Computed values

Ba2Au4Ga3Sn [P-4m2] by r²SCAN => states at Fermi level with spin-orbit coupling 0.57 per eV per atom